1. bare amorphous Al2O3, surface Al atom (bonded to 3 O, and to Cl of the adsorbate; 0.2 Å below the adsorbate-free surface's top heavy atom) beside reacted SiCl4 (split into Cl2Si (on O) and 2 × Cl (on Al)), coverage 0.90 per nm²: PBEsol ΔSCF on r2SCAN+rVV10 geometries (remark: its lab check passed, but had no case like this; one small patch, and a learned potential made the glass; other products may be lower) Al 2p3/2 BE shift from the substrate signal 0.62 eV
2. bare NiAl(110), surface Al atom (bonded to 6 Ni and 4 Al, and to N of the adsorbate; 0.1 Å above the adsorbate-free surface's top heavy atom; one of 2 alike) beside intact adsorbed NH, coverage 1.08 per nm²: PBEsol ΔSCF on r2SCAN+rVV10 geometries (remark: its lab check passed, but had no case like this) Al 2p3/2 BE shift from the substrate signal 0.17 eV
3. bare RuAl(110), surface Al atom (bonded to 6 Ru and 2 Al, and to Ta of the adsorbate; 0.3 Å below the adsorbate-free surface's top heavy atom) beside intact adsorbed TaCl5, coverage 1.00 per nm²: RPBE ΔSCF on r2SCAN+rVV10 geometries (remark: its lab check passed, but had no case like this; at best metastable, as a reacted form is lower) Al 2p3/2 BE shift from the substrate signal -0.28 eV